Computed values

At the GGA-PBEsol level, the (100) surface of FeCoSn4 (I422) (12.6 Å film) shows a density of states within about 0.2 eV of the Fermi level of 0.916 states/eV per atom, a spin polarisation near the Fermi level of -43.35 % and a largest spin moment on one atom of 1.761 μB.
At the PET-MAD-S 1.6 (machine-learned potential) level, C2 Hf4 Mo1 N4 Nb1 (P1, #1) shows a bulk modulus of 253 GPa.
In experiments on Al0.2Ga0.8As (alloy, F-43m), the band gap is 1.76 eV (film, low temperature, -400 mV bias, photocurrent onset). According to GGA-PBEsol, a neutral As vacancy (site 3 of 5) in Al1 As5 Ga4 (Cm, #8) (30-atom cell) has a computed widest gap near the Fermi level of 0.385 eV and a computed gap between filled and empty levels of 0.000 eV.
At the HSE06 hybrid DFT level, Sb replacing Si in monoclinic Pt3Si (1 in 8) shows a substitution energy of 1.80 eV.
According to r2SCAN meta-GGA, the (001) surface of K2NiF4-type K2CoF4 (I4/mmm) (19.6 Å film) has a surface energy of 0.23 J/m².
According to DFT-LDA, Cu1 Ni3 O4 (Fmmm, #69) (remark: doubtful: it includes the strain energy of another functional's geometry) has a formation energy of -1.02 eV per atom.
At the GGA-PBEsol level, a (110)-oriented film of Au5 Bi4 Cu1 (about 12 Å thick, with As for the outermost Bi) shows a density of states within about 0.2 eV of the Fermi level of 0.497 states/eV per atom.
At the r2SCAN meta-GGA level, Li substituting for Pb in rock-salt PbSe (Fm-3m) (1 in 16) shows a lattice constant a of 6.132 Å, a mean distance from the doped site to its 6 nearest neighbours of 2.995 Å and a change in volume per atom of -2.183 %.
At the r2SCAN meta-GGA level, Al2 Co3 W1(110) (P4/mmm, #123) (7.7 Å film) shows a density of states within about 0.2 eV of the Fermi level of 0.762 states/eV per atom.
According to r2SCAN meta-GGA, neutral H in an interstitial position in Al3 C3 Hf4 Nb2 (C2/c, #15) (24-atom cell) has a largest shift of a host atom of 0.293 Å.
At the optB88-vdW level, the (010) surface of Cd5S3Se2 (Cm) (6.3 Å film) shows an electron affinity of 4.06 eV.
According to r2SCAN+D3(BJ), the (100) surface of Rh5Ge2Si (Pbam) (13.4 Å film) has a surface energy of 2.14 J/m².